When PdNi$_{5}$Ta$_{2}$ (space group P4/mmm) is calculated with DFT-PBEsol, the computed electronic band gap is 0.0 eV. We ran DFT-HSE06 on Ga$_{6}$Ca$_{5}$O$_{14}$ (space group Cmc2$_{1}$) and found that its computed electronic band gap is 4.9 eV. When GaBe$_{2}$Ge$_{2}$N$_{5}$ (space group Cmc2$_{1}$) is calculated with DFT-HSE06, the computed electronic band gap is 3.7 eV. We ran DFT-HSE06 on SrCaW2O8 (space group I-4) and found that its computed electronic band gap is 5.9 eV. We ran HSE06+D3 on sodium telluride (space group P6$_{3}$/mmc) and found that its computed electronic band gap is 2.6 eV. We ran DFT-HSE06 on Ta$_{7}$Y$_{3}$O$_{22}$ (space group P321) and found that its computed electronic band gap is 4.4 eV. When Hg$_{2}$GeTe$_{2}$Se$_{2}$ (space group C2) is calculated with DFT-HSE06, the computed electronic band gap is 0.7 eV. We ran DFT-r2SCAN on BiAlTi$_{5}$ (space group I4/mmm) and found that its computed electronic band gap is 0.0 eV. When Ca7SnNb8F48 (space group Cm) is calculated with DFT-r2SCAN, the computed electronic band gap is 0.4 eV. We ran DFT-HSE06 on Mg$_{30}$SiTe$_{32}$ (space group Cm) and found that its computed electronic band gap is 1.7 eV. When aluminum tetraoxycarbide (space group Cmc2$_{1}$) is calculated with DFT-HSE06, the computed electronic band gap is 4.7 eV. When HfGe$_{7}$O$_{16}$ (space group Fmmm) is calculated with DFT-r2SCAN, the computed electronic band gap is 2.5 eV.